First-principles data

ZrInMgN3 (space group P6_3mc, no. 186); DFT-r2SCAN; volumetric mass density 5.92 g/cm³; energy relative to competing phases 104 meV atom⁻¹; cohesive energy (E_coh) 5.03 eV per atom
Hf3B (space group Pnma, no. 62); DFT-r2SCAN; net spin moment 0.00 μ_B/atom
α-PbCl2-type manganese(II) fluoride; r2SCAN+DMFT at 600 K, paramagnetic; largest equal-time local moment ⟨m_z²⟩^(1/2) from dynamical mean-field theory (DMFT) 4.94 Bohr magnetons; largest persistent on-site moment along one axis in the paramagnetic DMFT solution 4.93 Bohr magnetons; Eg (DMFT, paramagnetic) 6.6 eV; vs experiment: MnF2 (rutile, P42/mnm): band gap = 9.0 eV
RhBa3Se5 (space group P-62c, no. 190); DFT-r2SCAN; volume 28.5 Å³ per atom
MoMnN (space group Pmn2_1, no. 31), (112) surface plane; DFT-r2SCAN; surface energy per unit area 2.21 J/m2
Al5V2C5 (space group P6_3/mmc, no. 194), double counting: fixed, bands: r2scan, kelvin: 600; r2SCAN+DMFT at 600 K with a fixed double counting, paramagnetic; largest equal-time local moment ⟨m_z²⟩^(1/2) from dynamical mean-field theory (DMFT) 2.31 Bohr magnetons
CuNiMn2 (space group I4/mmm, no. 139); OFR2; volumetric mass density 8.28 g/cm³; DOS at the Fermi level 0.39 per eV per atom
NbCrO5 (space group P-1, no. 2); r2SCAN+U+rVV10; ΔEf -2.27 eV per atom
Sc2LaGe3 (space group Cm, no. 8); DFT-r2SCAN; theoretical band gap 0.00 eV
NbSnSrN3 (space group P4/nmm, no. 129); DFT-r2SCAN; volumetric mass density 5.77 g/cm³; energy relative to competing phases 26 meV atom⁻¹; cohesive energy (E_coh) 5.17 eV per atom
Zr3Be3Si2B (space group Cmcm); DFT-r2SCAN; net spin moment 0.00 μ_B/atom
CaSc2S4 (space group Cmcm); DFT-r2SCAN; bulk modulus B0 78 GPa